DFT results

Task: estimate the DFT (r2SCAN) result for monoclinic Mn2Fe2Co3 (Cm).
Answer: density of states within about 0.2 eV of the Fermi level 0.585 states/eV per atom, spin polarisation near the Fermi level -50.60 % and largest spin moment on one atom 3.495 μB

Task: estimate the BLYP result for trigonal Ag4CuIn3 (P3m1).
Answer: density of states within about 0.2 eV of the Fermi level 0.286 states/eV per atom

Q: What does DFT (r2SCAN) give for tetragonal TiAl8 (I4/mmm)?
A: The density of states within about 0.2 eV of the Fermi level is 0.525 states/eV per atom.

Task: estimate the DFT (LDA) result for orthorhombic PtCo2PdNi4 (Pmmm).
Answer: density of states within about 0.2 eV of the Fermi level 1.417 states/eV per atom, spin polarisation near the Fermi level -71.18 % and largest spin moment on one atom 1.682 μB